| Compound | Symmetry | System | Method | Remark | Result |
|---|---|---|---|---|---|
| UPtIn | P-62m | (10-10) surface, 12.6 Å film | DFT (LDA) | doubtful | magnetic moment per atom 0.29 μB/atom |
| Mg2Zn3S4Te | R3m | (11-20) surface, 5.9 Å film | r²SCAN+rVV10 | - | CBM depth below vacuum 3.23 eV |